Computed values

Calculations on the reaction AlCl3(g) + H* → AlCl2* + HCl(g) (exchange with a surface group; the molecule's Cl atom bonds to the surface group's H atom, and the rest of the molecule stays on the surface) at a surface In atom on InN (0001) face covered with adsorbed hydrogen (H on 3 of every 4 surface atoms, 1.30 nm² slab cell) with r²SCAN+rVV10 (remark: not checked against measurements) yield a reactant adsorption energy (negative if bound) of -1.69 eV, a reaction energy with both reactants and products at infinite separation of -0.25 eV, an E$_{rxn}$ with the gaseous product still adsorbed, relative to the separated reactants of -0.47 eV and a desorption energy of the gaseous product of 0.22 eV.
Calculations on the ligand transfer F* + B(CH3)3 → CH3* + BF(CH3)2, which hands CH3 to a top Si atom (originally bonded to 3 O and 1 F) on α-cristobalite SiO2(101) with 4.9 F per nm² (1.63 nm² cell) with rev-vdW-DF2//r²SCAN+rVV10 (remark: not checked against measurements) yield a reactant adsorption energy before reaction (negative means binding) of -0.26 eV, an energy of the separated products relative to the separated reactants of -0.29 eV, an energy change from the separated reactants to the products as adsorbed, desorption not included of -0.58 eV and a product desorption energy of 0.29 eV.